Computed values

Q: What does DD-PBE0 on HSE06 geometries give for a Zn-on-Sn substitution (Zn(Sn)) in rutile stannic oxide (charge -1, spin 1/2, about Cs symmetry, nucleus: Sn with 6 O at 2.00 to 2.13 Å, 2.13 Å from the atom with the most spin) (remark: the isotropic part lacks core polarization)?
A: The isotropic ¹¹⁹Sn hyperfine coupling constant A_iso is 143 MHz and the anisotropic ¹¹⁹Sn hyperfine coupling constant b (A∥ = a + 2b) is 5.48 MHz.